We ran HSE06 with spin–orbit coupling on n-type carriers in ZrSnO4 (C2/c) and found that its maximum S²σ/τ at 300 K for abs(S) ≥ 100 μV/K is 4.8 ×10¹⁰ W/(m K² s).